Computed values

ωB97M-V//ωB97X-D3(BJ) gives the gas-phase reaction Ru(tmm)(CO)2 + C6H5OH → RuH(OC6H5)(tmm)(CO)2 (second reactant: a molecular model of a phenolic hydroxyl; surface modeled: an oxidised carbon mask, or a resist; tmm: trimethylenemethane) an Eckart-barrier tunneling enhancement factor at the highest saddle point of the singlet route at 100 °C of 1, an Eckart-barrier tunneling enhancement factor at the highest saddle point of the singlet route at 200 °C of 1, an Eckart-barrier tunneling enhancement factor at the highest saddle point of the singlet route at 300 °C of 1 and an Eckart-barrier tunneling enhancement factor at the highest saddle point of the singlet route at 400 °C of 1.

DFT-HSE06 gives near-interfacial oxygen vacancy in the Al2O3/GaN(0001) system (4.8 Å inside the a-Al2O3 layer, measured from interface 1 with the Ga-face (0001) of GaN) (remark: one site in one model; a metastable level; this method missed its lab check) a +1/0 CTL relative to the GaN VBM of 1.58 eV.

r2SCAN with half a core hole gives an O atom (neighbours Zn at 2.01 Å (which has 3 O), In at 2.05 Å (6 O), Zn at 2.09 Å (4 O), In at 2.18 Å (6 O); 2.76 Å from the defect) at an O vacancy (charge 0; the missing O was bonded to 1 In and 2 Zn; nearest metals Zn at 1.6 Å, Zn at 1.6 Å, In at 1.8 Å, In at 3.1 Å and In at 3.6 Å) in a-InZnO (In:Zn = 5:1) (broadening of 1 eV, energy axis shifted so the ZnO peak matches experiment) (remark: such values missed their lab check; a learned potential made the glass) an O K-edge XANES onset energy at σ = 0.25 Mb of 531.55 eV, a centroid energy of the O K-edge absorption spectrum between 528 and 548 eV of 538.59 eV, a position of the 1st of 3 absorption peaks at the O K edge of 533.4 eV, an O K-edge XAS peak position (peak 2 of 3) of 538.0 eV and an E_peak (O K-edge absorption, peak 3 of 3) of 540.9 eV.

r2SCAN ΔSCF predicts that magnesium at the indium position adjacent to hafnium at the indium position in bixbyite In2O3 (Ia-3) (charge 0, on the In site with 6 O at 2.13 to 2.23 Å and the In site with 6 O at 2.18 Å, atom: O with 1 Hf at 2.12 Å, 2 In at 2.13 to 2.21 Å and 1 Mg at 2.20 Å, 2.1 Å from the defect) (remark: such values missed their lab check) has an O 1s core-electron binding energy shift (ΔCEBE) relative to the pristine lattice of -0.06 eV, an initial-state O 1s binding-energy shift with respect to the pristine crystal of -0.30 eV and a final-state relaxation contribution to the O 1s BE shift from the perfect-lattice value of 0.24 eV.

PBE0-D3(BJ)//ωB97X-D3(BJ) gives the pre-reactive complex for gas-phase ligand exchange between HfHI3 and BH3 to form HfH2I2 and BH2I (singlet state) (remark: not checked against measurements) an enthalpy change from the free reactants at 298 K of -238.1 kJ mol⁻¹.

ωB97M-V/SMD//B3LYP-D4 predicts that the aqueous-phase reaction between HF and Zr(OH)3(OZrF2(OH)) producing ZrF3(OH) and Zr(OH)4 (in pure water, 1 M undissociated molecules, continuum solvation only) (remark: checked against only a few measurements; the continuum hydrates HF too weakly) has a ΔG_rxn at 25 °C of -43.6 kJ mol⁻¹ and an electronic energy difference ΔEel (products minus reactants) of -17.0 kJ mol⁻¹.

r2SCAN molecular dynamics gives the recoil ejection of Cl from the surface of initially bare cubic TaN(100), then modified (added Cl: 1.3 per nm²) (0.77 nm² slab at 0 K, outermost Cl launched along the outward normal, 1 bond to substrate Ta) (remark: not checked against measurements; the fragment may still share charge with the slab where its flight was stopped; from the kinematics of one elastic head-on hit from behind, so not a sputtering threshold) a minimum He ion energy needed to transfer the threshold recoil energy of 12.4 eV, a minimum Ne ion energy needed to transfer the threshold recoil energy of 4.90 eV, a minimum Ar ion energy needed to transfer the threshold recoil energy of 4.54 eV, a minimum Kr ion energy needed to transfer the threshold recoil energy of 5.42 eV, a minimum Xe ion energy needed to transfer the threshold recoil energy of 6.76 eV and a minimum electron kinetic energy needed to reach the recoil threshold of 68.5 keV.

DFT-HSE06 gives Tc on Ti's site in tetragonal SrTiO3 (I4/mcm) (charge +1, spin 1, about C1 symmetry, nucleus: Ti with 6 O at 1.89 to 2.01 Å, 3.91 Å from the atom with the most spin) (remark: some of the distortion may be the host's own) a net spin within the atom's Voronoi cell of 0.012 electrons and an atomic d spin population ρd (PAW sphere) of 0.012 electrons.

DFT-HSE06 gives Ru on Ga's site in zinc-blende GaP (F-43m) (charge -1, spin 1, about C3v symmetry) (remark: the ground state is unsure) a summed spin population Σρ(Ga) of 0.30 electrons, a summed spin population Σρ(P) of 0.56 electrons and a summed spin population Σρ(Ru) of 1.14 electrons.

DFT-HSE06 gives one F atom replacing one O atom in a-InGaZnO4 at a reduced density of 5.24 g/cm³ (site: O, original bonds: O–Ga 1.84 Å, O–Ga 1.84 Å, O–Zn 2.04 Å) (remark: a learned potential made the glass; not checked against measurements; one site in one model) a Fermi level, counted upwards from the conduction band minimum, at which the ion takes two electrons and parts into a neutral O vacancy and a distant ion (charge +1) of 0.20 eV.

DFT-PBEsol predicts that the band of the scissor of NH2 bonded to Si (4 modes per cell) at the reacting site after the step N-H* + HfI4 → N-HfI3* + HI on (0001) face of beta-Si3N4 carrying 6.0 NH2 sites and 6.0 NH sites per nm² (simulation cell of 1.5 nm²) (remark: not checked against measurements; the product may have lower forms) has an IR band intensity per simulation cell (electric field along the surface normal) of 57 km/mol.

LAK on r2SCAN geometries predicts that a Ga atom (neighbours O at 1.86, 1.87 and 1.88 Å; nearest metal Zn at 2.68 Å; 1.86 Å from the defect) with the most spin in its sphere at an O vacancy holding one H (charge 0; as H on metal; the missing O was bonded to 1 Ga and 3 Zn; nearest metals Zn at 1.6 Å, Ga at 1.9 Å, Zn at 2.3 Å, Zn at 2.3 Å and Ga at 3.2 Å) in amorphous Ga-Zn oxide (Ga:Zn = 1:5) (remark: not checked against measurements; a learned potential made the glass; it may ionize in a larger cell; the isotropic part lacks core polarization; this form is never the stable one in HSE06) has an A_iso(⁶⁹Ga) of 2822 MHz, a ⁶⁹Ga hyperfine tensor eigenvalue closest to zero of 2751 MHz, an intermediate-magnitude ⁶⁹Ga A-tensor principal component of 2755 MHz and a largest-magnitude principal value of the ⁶⁹Ga hyperfine tensor of 2959 MHz.

DFT-r2SCAN gives a native nitrogen interstitial adjacent to boron at the gallium position in wurtzite GaN (P6_3mc) (charge +2, Cs symmetry, local vibrational mode: the 5th highest of 11, mostly of atoms other than the defect's N and B) a harm. freq. of 803 cm⁻¹ and a harmonic LVM frequency for ¹⁰B instead of ¹¹B at the defect B site of 805 cm⁻¹.

DFT-r2SCAN predicts that an In atom (bonded to 6 O; 2.63 Å from the defect) at interstitial H (charge -1; as a hydroxyl; nearest metals In at 2.6 Å, In at 2.6 Å, Ga at 2.7 Å, Ga at 2.8 Å and Ga at 3.0 Å) in amorphous indium gallium zinc oxide with an atomic ratio of In:Ga:Zn = 1:2:1 (remark: such values missed their lab check, which had only other elements; a learned potential made the glass; metals trap two of the electrons, and in HSE06 such forms are almost never as stable as charge +1; includes a lasting rearrangement of the glass) has a C_Q (e²qQ/h) of ¹¹⁵In of -164 MHz and an EFG asymmetry parameter η of 0.85.

r2SCAN+rVV10 predicts that a vacant O site near the interface of Al-doped HfO2/SiO2 on Si(001) (0.8 Å into the amorphous SiO2 from interface 2, the first interface of SiO2 with HfO2, total charge 0, reaction: Si-Si + a free H atom → Si• + H-Si, or a bridge of H) (remark: one path at one site in one model; may include a change elsewhere in the stack; the start is hardly a minimum; not checked against measurements) has a forward reaction barrier of 0.03 eV and an EFS − EIS of -0.88 eV.

HISS gives Bi on Zn's site in wurtzite ZnO (P63mc) (net spin 1 μB at charge +2 and 0 μB at charge +1) (remark: such values missed their lab check) a vertical emission energy for recombination of a conduction band electron with the defect in charge state +2 of 1.78 eV, a vertical electron photoionization energy of the defect in charge state +1 of 3.41 eV and a vertical optical transition energy for hole ionization at q = +2 of 1.68 eV.